Computed values

crystal, symmetry, system, method, remark, result
bare a-InGaZnO4, -, "C atom (bonded to 3 C and Ru; one of 2 alike) of intact adsorbed Ru(EtCp)2, θ = 0.86 nm⁻²", HSE06 ΔSCF on r2SCAN+rVV10 geometries, "its lab check passed, but had no case like this; one small patch, and a learned potential made the glass; a bond of the surface opens", "C 1s core-level binding energy (CLBE, from the surface's pre-adsorption vacuum level, aligned to one measured peak) 291.50 eV"
bixbyite diindium trioxide, Ia-3, "lithium substituting for indium (Li_{In}), charge -1, spin 1/2, on the In site with 6 O at a mean 2.19 Å, about C1 symmetry, nucleus: O with 1 Li at 2.09 Å and 3 In at 2.15 to 2.18 Å, 2.92 Å from the atom with the most spin", PBEsol on HSE06 geometries, this charge is never the stable one, "a_iso(¹⁷O) -3.04 MHz; oxygen-17 anisotropic hyperfine constant b, defined by A∥ = a + 2b -10.9 MHz; oxygen-17 quadrupole coupling constant (QCC) 2.71 MHz; site spin magnetisation (Voronoi-cell integration) 0.069 electrons"
amorphous SiO2 surface with Si-CH3 species at an areal density of 4.1 nm⁻², -, "surface C atom (bonded to 2 H and Si, and to C of the adsorbate; 1.5 Å below the adsorbate-free surface's top heavy atom) beside reacted CF2 (turned into CHF2 (with H from the slab, on C)), θ = 0.69 nm⁻²", r2SCAN on r2SCAN+rVV10 geometries, "one small patch, and a learned potential made the glass; other products may be lower", Q_Bader of C (ground state) -0.71 e; q_Bader(C) with the core hole (hole charge included) -1.41 e
pristine Mo(110), -, "reaction [C6H5N]H* + InMe3 → [C6H5N]InMe2* + CH4 (InMe3 = trimethylindium) at a full inhibitor layer of aniline (bound by aniline → C6H6N* + ½ H2; 2.6 per nm²), 1.54 nm² supercell", r2SCAN+rVV10, -, r‡(H–C) for the reacting atoms 1.46 Å; r‡(In–N) for the reacting atoms 2.33 Å; r‡(N–H) for the reacting atoms 1.35 Å; r‡(In–C) for the reacting atoms 2.45 Å
amorphous In-Ga-Zn-O (In:Ga:Zn = 4:2:3), -, "Zn atom (bonded to 4 O; 3.76 Å from the defect) at an O vacancy holding one H (charge +1; as H on metal; the missing O was bonded to 3 In and 1 Zn; nearest metals In at 1.9 Å, Zn at 2.0 Å, In at 2.5 Å, In at 3.1 Å and Zn at 3.5 Å)", HSE06 on r2SCAN geometries, such values missed their lab check; a learned potential made the glass, nuclear quadrupole coupling constant C_Q of ⁶⁷Zn 9.8 MHz
cobalt metal, P63/mmc, "N bound to a monovacancy, ferromagnetically ordered", r2SCAN on rescaled RPBE geometries, not checked against measurements; this functional tends to overestimate metals' moments, log₁₀ cv for 50% N trapping at 100 °C (cv in vacancies per host atom) -7.7; log₁₀ cv for 50% N trapping at 400 °C (cv in vacancies per host atom) -4.6; log₁₀ cv for 50% N trapping at 800 °C (cv in vacancies per host atom) -3.2
cleavage of free LaCl3(NH3)⁺ into LaCl2(NH3) and Cl with the charge retained on the Cl fragment, -, -, ωB97M-V//ωB97X-D3(BJ), not checked against measurements, E_diss at 0 K 8.89 eV
TlCu6S4, I4/mmm, after r2SCAN structural relaxation, LAK + Boltzmann transport with a constant relaxation time, the same calculation in r2SCAN missed its lab check on Hall coefficients for a constant mean free path; so anisotropic that a polycrystal's value can lie far from the mean, "ordinary Hall coefficient for B ∥ a and ωcτ ≪ 1 at 295 K (RH < 0 for electrons) 2.72 ×10⁻¹⁰ m³/C; ordinary part of the weak-field Hall coefficient at 295 K for H//c (RH < 0 if electron-like) 5.04 ×10⁻¹⁰ m³/C; ordinary RH at 295 K (low-field limit, directional average, negative if electron-like) 3.49 ×10⁻¹⁰ m³/C"
gas-phase reaction Ni(dmap)2 → Ni(dmap) + dmap, -, dmap: 1-dimethylamino-2-propoxide, PBE0-D3(BJ), not checked against measurements; a ground state's spin is unsure, molar reaction enthalpy at 298 K 412.3 kJ mol⁻¹; ΔS at 298 K and 1 bar 247 J/(mol K)
the reaction CH2NH* → CH2* + NH* on Ni/Si-terminated NiSi(111), -, -, r2SCAN+rVV10//rev-vdW-DF2, the same calculation in rev-vdW-DF2 missed its lab check, activation barrier relative to the adsorbed reactant 1.14 eV; ETS relative to the gas-phase reactant -1.64 eV
an isolated pair of neutral Cr and Y atoms, -, "lowest electronic state found, relative to the separate atoms", scalar-relativistic PBE0, not checked against measurements, potential energy of interaction with the atoms 2 Å apart 0.374 eV; potential energy of interaction with the atoms 2.2 Å apart -0.062 eV
cyclo[C(CH2CH3)(O)CHCHCHCH]* + * → cyclo[C(CH2CH3)(O)CCHCHCH]* + H* over Ru(10-15), -, -, rev-vdW-DF2, this method missed its lab check, activation barrier relative to the adsorbed reactant 0.51 eV
gaseous MoCp2(NH2)2⁻, -, "doublet, anion of: diamidobis(cyclopentadienyl)molybdenum", ωB97X-D3(BJ), a ground state's spin is unsure, highest Hirshfeld spin population on one cyclopentadienyl ligand 0.13; Hirshfeld spin on each NH2 group 0.05
antipolar orthorhombic Pbca HfO2, -, "in-plane lattice fixed to the polar phase's (011) plane at +2% biaxial strain, most stable orientation of this phase", HSE06 on r2SCAN+rVV10 geometries, not checked against measurements, "top of the occupied states relative to that of the polar orthorhombic Pca2_1 film, anion-aligned -0.08 eV; conduction-band-minimum shift from the polar Pca21 film's value, anion-aligned -0.24 eV"
gas-phase reaction RhF → Rh + F, -, -, r2SCAN-D4//PBE0-D3(BJ), not checked against measurements; spin-orbit coupling is treated only roughly; a ground state's spin is unsure; the program warned about an electronic state, "bond dissociation enthalpy, ΔH_298 431.1 kJ mol⁻¹"
CH2CC_ad on N-term. ε-TaN(10-11), -, -, r2SCAN+rVV10//rev-vdW-DF2, the same calculation in rev-vdW-DF2 missed its lab check, formation energy ΔEf with respect to gaseous CH4 and H2 2.75 eV
RhTe2, Pa-3, r2SCAN structure, PBEsol + Boltzmann transport with a constant mean free path, not checked against measurements, "three-axis-averaged transverse orbital Δρ/ρ(0) at Bℓ = 100 T nm (ℓ the mean free path) 1.6 %; three-axis-averaged transverse orbital Δρ/ρ(0) at Bℓ = 1000 T nm (ℓ the mean free path) 42 %; longitudinal orbital magnetoresistance Δρ/ρ at Bℓ = 100 T nm, averaged over three axes 0.94 %; longitudinal orbital magnetoresistance Δρ/ρ at Bℓ = 1000 T nm, averaged over three axes 26 %"
an isolated pair of neutral Kr and Rh atoms, -, "lowest electronic state found, relative to the separate atoms", scalar-relativistic ωB97M-V, not checked against measurements, potential energy of interaction with the atoms 2.2 Å apart 0.193 eV; potential energy of interaction with the atoms 2.4 Å apart -0.226 eV; potential energy of interaction with the atoms 2.6 Å apart -0.299 eV; potential energy of interaction with the atoms 2.8 Å apart -0.260 eV; potential energy of interaction with the atoms 3 Å apart -0.198 eV
amorphous In-Ga-Zn-O (In:Ga:Zn = 3:1:1), -, "O atom (bonded to 1 In, 1 Ga and 1 Zn at 1.81 to 2.05 Å), pristine, quenched model 2", HSE06 on r2SCAN geometries, such values missed their lab check; a learned potential made the glass, C_Q (e²qQ/h) of ¹⁷O 4.20 MHz
"slab model of the monoclinic Hf0.5Zr0.5O2 (110) surface (P21/c, free-standing, 8 cation layers)", -, "38 Å² in-plane cell with alternate Hf and Zr layers, 3 O removed and 3 NH substituted at each of the two surfaces", r2SCAN+rVV10, not checked against measurements, "effective coordination number (ECN) in cation layer 1 from the surface, top and bottom averaged 5.25; effective coordination number (ECN) in cation layer 2 from the surface, top and bottom averaged 6.6; effective coordination number (ECN) in cation layer 3 from the surface, top and bottom averaged 6.8; effective coordination number (ECN) in cation layer 4 from the surface, top and bottom averaged 6.7"
Σ99 (771)[1-10] symmetric tilt grain boundary in diamond-cubic Ge, -, -, DFT (r2SCAN), a lower structure may exist; may depend on the cell's size, "largest interstitial site radius, taken to the nearest atomic centre rather than the atom's surface 2.84 Å"
one Cl atom replacing one O atom in amorphous In-Ga oxide (In:Ga atomic ratio 2:1), -, "charge +1, as a chloride ion, with Cl bonded to Ga at 2.31 Å, In at 2.54 Å, In at 2.77 Å, In at 2.92 Å", DFT (r2SCAN), a learned potential made the glass, "highest defect-mode frequency in the harmonic, fixed-host approximation 332 cm^-1; q_Bader of that Cl -0.64 e"
amorphous In-Ga-Zn oxide (In:Ga:Zn = 2:2:1), -, "O atom (bonded to 3 Ga at 1.84 to 1.99 Å), defect-free, quenched sample 5", HSE06 on r2SCAN geometries, such values missed their lab check; a learned potential made the glass, C_Q (e²qQ/h) of ¹⁷O 5.62 MHz
SiC, P63mc, "Al on Si's site at the single Shockley stacking fault (4,2) on (0001), 6H polytype, Zhdanov numbers counted towards the Si face, charge -1", DFT (r2SCAN), not checked against measurements, "dopant segregation energy at the site closest to the fault plane, taken from the side of the polar fault with the lower dopant energy, negative values meaning segregation is favored 0.004 eV; dopant segregation energy at the most favorable site near the fault, taken from the side of the polar fault with the lower dopant energy, negative values meaning segregation is favored -0.043 eV"